orthorhombic ZnC4N6 (No. 62) / HSE06 / theoretical band-gap energy 6.10 eV
monoclinic HfAu6Zn (No. 12) / HSE06 / theoretical band-gap energy 0.00 eV
TaMoIr6 (P4/mmm) / r2SCAN / theoretical band-gap energy 0.00 eV
C12H12Cu2O4S4 (P21/c) / HSE06 / theoretical band-gap energy 2.87 eV
Ba2SnS5 (P21/c) / HSE06 / theoretical band-gap energy 3.00 eV [experimental value: Ba2SnS5 (orthorhombic): band gap 2.38 eV]
Ba5Ga2Ge (I4/mcm) / r2SCAN / theoretical band-gap energy 0.00 eV
orthorhombic NbAsPCl13 (No. 36) / HSE06 / theoretical band-gap energy 3.35 eV
orthorhombic SrAg2GeSe4 (No. 31) / HSE06 / theoretical band-gap energy 1.57 eV
monoclinic Tl2(SH)Br (No. 11) / HSE06 / theoretical band-gap energy 2.32 eV
orthorhombic FeNiPt4 (No. 65) / HSE06 / theoretical band-gap energy 0.00 eV
hexagonal La5AuSn3 (No. 193) / r2SCAN / theoretical band-gap energy 0.00 eV
rhombohedral Sr3La3ScSe8 (No. 166) / HSE06 / theoretical band-gap energy 0.00 eV